Ni3 Pt3 Si2 (Pmmm) by PET-OMat-S (machine-learned potential) → incompressibility 221 GPa